1. a-InGaZnO₄ (cooling rate 270 K/ps), O atom (bonded to 2 Ga and 1 Zn; 3.70 Å from the defect) at interstitial H (charge -1; as H on metal; nearest metals Ga at 1.8 Å, Zn at 1.8 Å, Zn at 2.0 Å, Ga at 2.7 Å and In at 3.5 Å): r²SCAN (remark: such values missed their lab check; a learned potential made the glass; usually not the lowest form at this charge) NQCC C_Q for ¹⁷O 5.44 MHz, asymmetry parameter η of the electric field gradient tensor 0.68
2. OH-terminated amorphous SiO₂ (4.1 OH/nm²), reaction O-H* + O-Co(C5H5)* → (O)2Co* + CpH (later ligand exchange; following O-H* + CoCp2 → O-Co(C5H5)* + CpH; the grafted Co is bonded to one O and one OH of the surface), slab model with a 1.45 nm² lateral cell: r2SCAN+rVV10 (remark: one patch of a glass that a learned potential made) Bader charge of the reacting O atom at the transition state -1.46 e, Bader charge of the reacting H atom at the transition state 0.39 e, Bader charge of the reacting Co atom at the transition state 1.24 e
3. Ru(chd)(CO)3 adsorbed on Ru(0001) precovered with 7.5 CO per nm², 1.59 nm² cell, chd: 1,3-cyclohexadiene: optB88-vdW//rev-vdW-DF2 (remark: the same calculation in rev-vdW-DF2 missed its lab check on clean surfaces) ΔE_ads (negative for stable adsorption) -3.03 eV, ΔΔE_ads vs. clean surface (positive = weaker binding) 0.41 eV
4. clean surface of amorphous HfO₂, etch step *HfF3 + HF(g) → *HfF3-F + H (on 1 O) (HF splitting its H-F bond; once the site has reacted with 3 HF), periodic surface cell, 1.19 nm² in area: r2SCAN+rVV10 (remark: not checked against measurements; one patch of a glass that a learned potential made) pre-reaction adsorption energy, negative for a bound state -1.30 eV